DFT results

We ran r2SCAN+rVV10 on a C atom (in a molecule with no bond to the surface; bonded to 3 C and Ru; one of 2 alike) of intact adsorbed Ru(EtCp)2 on clean (100) surface of MgO (adsorption density 0.71 nm⁻²) and found that its d_min(C–C) is 1.43 Å, its C-C bond length (max) is 1.50 Å, its bond length d(C-Ru) is 2.20 Å and its height h above the top non-H atom of the adsorbate-free slab is 4.3 Å.